First-principles data

Crystal & Symmetry & Case & Functional & Remark & Fermi-contact hyperfine coupling a for silicon-29 [MHz] & ²⁹Si dipolar hyperfine coupling T (A∥ = a_iso + 2T) [MHz] \\
\hline
Si (silicon) & - & Ag on a lattice site, charge -2, spin 1/2, about C1 symmetry, nucleus: Si with 4 Si at 2.35 to 2.36 Å, 3.84 Å from the atom with the most spin & DD-PBE0 on HSE06 geometries & the isotropic part lacks core polarization & -19.8 & -2.86 \\
4H-SiC & P63mc & interstitial Co, 4H polytype, charge +1, spin 1, about C3v symmetry, nucleus: Si with 4 C at 1.81 to 1.98 Å and 1 Co at 2.12 Å, 2.12 Å from the atom with the most spin, mean of 3 alike & r2SCAN on HSE06 geometries & the isotropic part lacks core polarization & 1.83 & 0.89 \\